compound & system & theory & remark & result \\
\hline
aqueous acid attack by H$_3$O⁺ on cluster-modeled SiO$_2$ (Si(OSiH$_3$)$_2$Cl-OSiH$_3$) with hydrolytic Si-O bond rupture & 3 additional explicit water molecules, 1 M etchant, associative mechanism, second alternative to the lowest pathway found & PBE0-D3(BJ)/SMD//B3LYP-D4 & this method missed its lab check; probably too high, as the hydronium must stay beside the bond & Gibbs energy barrier at 25 °C (largest rise from the reactants or any minimum reached first) 127.9 kJ/mol \\
water attack on Si(OH)$_3$-OH with Si–O bond rupture under aqueous conditions & 3 additional explicit water molecules, pure water, associative mechanism & LC-ωPBE-D3(BJ)/SMD//B3LYP-D4 & this method missed its lab check & Gibbs energy barrier at 25 °C (largest rise from the reactants or any minimum reached first) 92.5 kJ/mol; log10 of the Eyring rate per bond in s⁻¹ (25 °C, in pure water) -3.4 \\
cleavage by aqueous HF$_2$⁻ of the Si–O bond in the PSG cluster model SiF$_3$-OPO(OH)$_2$ & 3 added explicit waters, c(etchant) = 1 mol/L, along the associative path & PBE0-D3(BJ)/SMD//B3LYP-D4 & this method missed its lab check & Gibbs energy barrier at 25 °C (largest rise from the reactants or any minimum reached first) 31.4 kJ/mol; log10 of the Eyring rate per bond in s⁻¹ (25 °C, 1 mol/L of etchant) 7.3 \\
attack of NH$_2$O⁻ on Si(OH)$_3$-CH$_2$SiH$_3$ (a cluster representing SiC or SiCO) with Si–C cleavage in water & 3 added explicit waters, c(etchant) = 1 mol/L, along the associative path & PBE0-D3(BJ)/SMD//B3LYP-D4 & this method missed its lab check; B3LYP-D4 and ωB97M-V disagree, so the saddle may be misplaced & Gibbs energy barrier at 25 °C (largest rise from the reactants or any minimum reached first) 133.2 kJ/mol; log10 of the Eyring rate per bond in s⁻¹ (25 °C, 1 mol/L of etchant) -10.5 \\
the aqueous cleavage of the Ge-N bond of Ge(OH)3-NH2 (a cluster model of the oxidised surface of a nitride of Ge) by H2O2 (keeping its O-O bond) & 3 further explicit waters, etchant at 1 mol/L, associative path & PBE0-D3(BJ)/SMD//B3LYP-D4 & this method missed its lab check & Gibbs energy barrier at 25 °C (largest rise from the reactants or any minimum reached first) 47.2 kJ/mol; log10 of the Eyring rate per bond in s⁻¹ (25 °C, 1 mol/L of etchant) 4.5 \\
Si–C bond cleavage by HF in the low-k organosilicate cluster model Si(OSiH$_3$)$_2$(OH)-CH$_3$ in aqueous solution & 3 extra explicit H2O, [etchant] = 1 M, associative alternative to the lowest pathway found & LC-ωPBE-D3(BJ)/SMD//B3LYP-D4 & this method missed its lab check & Gibbs energy barrier at 25 °C (largest rise from the reactants or any minimum reached first) 176.0 kJ/mol \\
hydrolysis of Si(OSiH$_3$)$_2$(OCH$_3$)–OSiH$_3$ (a cluster mimicking SiO$_2$) at the Si–O bond promoted by H$_3$PO$_4$(aq) & 3 added explicit waters, c(etchant) = 1 mol/L, along the associative path & LC-ωPBE-D3(BJ)/SMD//B3LYP-D4 & this method missed its lab check & Gibbs energy barrier at 25 °C (largest rise from the reactants or any minimum reached first) 99.0 kJ/mol; log10 of the Eyring rate per bond in s⁻¹ (25 °C, 1 mol/L of etchant) -4.6 \\
Si–Ge bond cleavage in SiH(GeH$_3$)(SiH$_3$)-GeH$_3$ (a cluster model of SiGe) by F⁻ in aqueous solution & 3 extra explicit H2O, [etchant] = 1 M, associative alternative to the lowest pathway found & PBE0-D3(BJ)/SMD//B3LYP-D4 & this method missed its lab check; rough, as a constrained structure stands in for a saddle; ωB97M-V's barriers for Ge and SiGe are far above those from measured etch rates & Gibbs energy barrier at 25 °C (largest rise from the reactants or any minimum reached first) 106.8 kJ/mol \\